Computed values

When the (110) surface plane of tetragonal TaWO$_{4}$ (I4$_{1}$md) (4.9 Å thick film) is calculated with r²SCAN, the density of states within about 0.2 eV of the Fermi energy is 0.330 states/eV per atom.
We ran revPBE on the (10-10) surface of AlCu (R-3m) (5.6 Å film) and found that its density of states within about 0.2 eV of the Fermi energy is 0.372 states/eV per atom.
When monoclinic NiCu$_{5}$ (C2/m) is calculated with PBE, the density of states within about 0.2 eV of the Fermi energy is 0.406 states/eV per atom.
We ran PBE on orthorhombic CoNi$_{2}$Si$_{6}$ (Immm) and found that its density of states within about 0.2 eV of the Fermi energy is 0.161 states/eV per atom.
When Pt2GaSb (Pmn21) is calculated with PBEsol, the density of states within about 0.2 eV of the Fermi energy is 0.259 states/eV per atom.
We ran PBEsol on the (001) surface of HfZr2N3 (Immm) (19.3 Å film) and found that its density of states within about 0.2 eV of the Fermi energy is 0.390 states/eV per atom.
We ran r²SCAN on the (010) surface plane of orthorhombic TiIrO$_{4}$ (Cmmm) (12.9 Å thick film) and found that its density of states within about 0.2 eV of the Fermi energy is 0.455 states/eV per atom.
We ran PBE on a (11-20) thin film of AuCd (thickness: approx. 8 Å) (remark: doubtful) and found that its density of states within about 0.2 eV of the Fermi energy is 0.455 states/eV per atom.
We ran PBE on the (001) surface plane of cubic MnTe$_{2}$ (Fd-3m) (8.2 Å thick film) and found that its density of states within about 0.2 eV of the Fermi energy is 0.420 states/eV per atom, its spin polarization near E$_{F}$ is 60.58 % and its maximum site-projected spin moment is 3.297 μ_B.
When cubic NiSiAs (F-43m) is calculated with LDA, the density of states within about 0.2 eV of the Fermi energy is 0.575 states/eV per atom and the average v$_{F}$ is 5.837 10⁵ m/s.
When the (100) surface plane of monoclinic TiNbGe$_{2}$Si$_{2}$ (C2) (6.4 Å thick film) is calculated with PBE, the density of states within about 0.2 eV of the Fermi energy is 0.560 states/eV per atom.
When tetragonal Hf$_{2}$Si (I4/mcm) is calculated with PBE, the density of states within about 0.2 eV of the Fermi energy is 0.402 states/eV per atom.